Ba₃Bi₂O₆ in I4/mmm by PBEsol => energy of formation -2.03 eV per atom
ordered Ti₀.₇₅Zr₀.₂₅O₂ in I4̄2m by PBEsol => energy of formation -3.18 eV per atom
CdZnSSe in P3m1 by PET-MAD-S 1.6 (machine-learned potential) => energy of formation -0.85 eV per atom
ordered FeS₀.₅Se₀.₅ in C222 by PET-OMat-S (machine-learned potential) => energy of formation -0.17 eV per atom
W₂MoReS₈ in Pmm2 by LAK (remark: doubtful: it includes the strain energy of another functional's geometry) => energy of formation -0.75 eV per atom
Ba₄SrSn₅O₁₅ in P4/mmm by MACE-MPA-0 (machine-learned potential) => energy of formation -2.33 eV per atom
PbGePAs in R3m by PBE+D3(BJ) => energy of formation 0.13 eV per atom
TaZr₂MoB₈ in Pmmm by PBEsol => energy of formation -0.81 eV per atom
ordered W₀.₇₅Mo₀.₂₅O₃ in I4mm by r2SCAN (remark: doubtful: it includes the strain energy of another functional's geometry) => energy of formation -2.24 eV per atom
PdTe in R-3m by LDA => energy of formation -0.24 eV per atom [measured: PdTe (kotulskite, P63/mmc): formation enthalpy = -37.7 kJ/mol (298.15 K)]
Sc₃C₂Cl in P3̄m1 by WC => energy of formation -1.08 eV per atom
PtNi₃Ge₄ in P2₁/m by r2SCAN (remark: doubtful: it includes the strain energy of another functional's geometry) => energy of formation -0.32 eV per atom
BaPbTi2O6 in P4/mmm by r2SCAN+rVV10 => energy of formation -3.04 eV per atom
Ga₃PAs₂ in P3m1 by PBE => energy of formation -0.36 eV per atom
PtNiRuSi6 in Imm2 by r2SCAN (remark: doubtful: it includes the strain energy of another functional's geometry) => energy of formation -0.40 eV per atom
Fe₃Si in Fm3̄m by SevenNet-l3i5 (machine-learned potential) => energy of formation -0.39 eV per atom [measured: formation enthalpy = -93.8 kJ/mol (298 K)]
TaW2Mo in P2/m by PBE => energy of formation -0.08 eV per atom
ZnSnO3 in R32 by vdW-DF-cx (remark: doubtful: it includes the strain energy of another functional's geometry) => energy of formation -1.61 eV per atom
ordered PdGe₀.₂₅Si₀.₇₅ in Pm by revPBE => energy of formation -0.46 eV per atom
Mn2Co2SiGe in Pmc21 by PBE => energy of formation -0.31 eV per atom
SrTiI₂ in P3̄m1 by PBEsol => energy of formation -0.67 eV per atom
Tc2N3F3 in C2 by PBEsol (remark: doubtful) => energy of formation -0.88 eV per atom
Cr₆CoCu in P6̄m2 by PBE => energy of formation 0.29 eV per atom
Mo3RuPt2Si3 in P3m1 by WC (remark: doubtful: it includes the strain energy of another functional's geometry) => energy of formation -0.12 eV per atom
V₂NiSi₆ in Immm by optB88-vdW => energy of formation -0.13 eV per atom
RuCoB₂ in I4̄m2 by AM05 (remark: doubtful: it includes the strain energy of another functional's geometry) => energy of formation -0.33 eV per atom
NbSi₄CGe₄ in R3m by LDA+SOC (remark: doubtful: it includes the strain energy of another functional's geometry) => energy of formation 0.37 eV per atom
GeSb₂S₄ in I4̄m2 by LDA (remark: doubtful: it includes the strain energy of another functional's geometry) => energy of formation -0.32 eV per atom
BiSb₃Se₂Te₄ in R3m by MACE-MPA-0+D3(BJ) (machine-learned potential) => energy of formation -0.22 eV per atom
MgHgAl₄O₈ in F4̄3m by PBEsol => energy of formation -2.66 eV per atom
ordered Ge₂.₅Si₀.₅N₄ in R3̄m by MACE-MPA-0+D3(BJ) (machine-learned potential) => energy of formation -0.31 eV per atom
Al₄NAs₃ in Amm2 by PBEsol => energy of formation -0.43 eV per atom